With hybrid DFT (HSE06), we obtain for BiIrTh (110) [F-43m, #216] (9.6 Å film) a computed lowest direct band-gap energy E_dir of 0.450 eV.

Calculations on PdTi6Sb [Pm-3, #200] with r2SCAN+SOC yield an electronic DOS in a window of about ±0.4 eV centered on the Fermi energy of 1.062 states/eV per atom.

Calculations on the (100) surface of Co8Pt3 [C2/m] (11.7 Å film) with MEAM (force field) yield a specific surface energy of 2.3 J m⁻².

Calculations on substitutional Pt on the Ti site (Pt(Ti)) in β-AuTi3 (1 in 24) with DFT (r2SCAN) yield a substitution energy E_sub of -1.2 eV.

Calculations on Nb3TaTi3C7 [R3m, #160] with PET-OMat-S (machine-learned potential) yield a formation energy of -0.7 eV/atom.

With DFT (r2SCAN), we obtain for Y2LaMg5 [I4/mmm, #139] a computed energy gap of 0.0 eV.

Calculations on substitutional Pt on the Ge site (Pt(Ge)) in Cu2GeS3 [Imm2, #44] (1 in 5) with DFT (PBEsol) yield an electronic DOS in a window of about ±0.4 eV centered on the Fermi energy of 0.269 states/eV per atom.

With HISS, we obtain for RuSrGe3 [I4mm, #107] an electronic DOS in a window of about ±0.2 eV centered on the Fermi energy of 0.448 states/eV per atom.